SiCl<sub>4</sub> on Si(100)-(2×1) with each dimer atom capped by a single Br, coverage 0.85 per nm², intact | RPA+rSE@PBEsol//r2SCAN+rVV10 (remark: not checked against measurements) | adsorption energy (negative if bound): -0.30 eV